crystal & functional & remark & reaction energy (each species adsorbed separately) [eV] \\
\hline
CH(a) + O(a) → OH(a) + C(a) step at the molybdenum (111) surface & optB88-vdW//rev-vdW-DF2 & not checked against measurements & 0.63 \\
the reaction SiH* → H* + Si* on Ru(10-11) & RPBE//rev-vdW-DF2 & not checked against measurements & -0.23 \\